crystal & space group & theory & shear modulus of elasticity [GPa] & Young's modulus [GPa] \\
\hline
Bi3AuGd4 & #221 & r²SCAN & 28 & 72 \\
Al4Ho & #74 & GGA-PBE & 49.5 & 122 \\
CaGe & Cmcm & r²SCAN & 38 & 91 \\
KBSe3 & #9 & r²SCAN+rVV10 & 11 & 28 \\
A15 PtNb3 & #223 & r²SCAN & 88 & 232 \\
AlPt2NaO6 & #5 & r²SCAN+rVV10 & 44 & 109 \\
TiCr2O6 & #136 & GGA-PBE & 109 & 281 \\
CuIrB & #43 & r²SCAN & 72 & 193 \\
BiRhSc & #216 & r²SCAN & 36 & 98 \\
O3-type potassium chromite & - & r²SCAN+rVV10 & 82 & 205 \\
CrAlTlF7 & #7 & r²SCAN+rVV10 & 36 & 87 \\
Sn3PdIr2Y3 & #189 & r²SCAN & 52 & 136 \\
Co2MnW & #225 & r²SCAN & 131 & 330 \\
Gd2CoAl3 & P63/mmc & r²SCAN & 57 & 139 \\
ZrCu4Zn & F-43m & r²SCAN & 66 & 172 \\
Be2CoV & #139 & r²SCAN & 68 & 179 \\
scandium fluoride & #227 & r²SCAN & 32 & 79 \\
BeCaO2 & #122 & r²SCAN & 56.3 & 149 \\
LuFeNi2B2 & Cmmm & r²SCAN & 134.1 & 331 \\
thallium perrhenate & #88 & r²SCAN+rVV10 & 8 & 22 \\
PtKAs & #187 & r²SCAN & 15 & 41 \\
B2 AlPt & #221 & r²SCAN & 37 & 105 \\
AlNiTa & #62 & r²SCAN & 92.9 & 240 \\
SnRh6YB2 & #225 & r²SCAN & 84 & 221 \\
ZrLi2SiO5 & #2 & r²SCAN & 60.9 & 144 \\
Al5MoN4 & P3m1 & r²SCAN & 79 & 208 \\
NbBiCs2O6 & #12 & r²SCAN & 20 & 55 \\
Li2PS3 & #162 & r²SCAN & 27 & 66 \\
TmMg3 & R-3m & GGA-PBE & 8 & 23 \\
Ga2PdY & #63 & r²SCAN & 55 & 141 \\
Al2Ir2Th & #129 & r²SCAN & 32 & 90 \\
GdMg2P2 & P-3m1 & r²SCAN & 51 & 125 \\